1. hcp nickel, treated as non-magnetic: DFT-PBE energy with respect to the ferromagnetically initialized state 58.27 meV per Ni atom